| crystal | space group | case | theory | work function Φ [eV] |
|---|---|---|---|---|
| Nb2Pt3 | Immm, orthorhombic | (001) face | r2SCAN meta-GGA | 5.2 |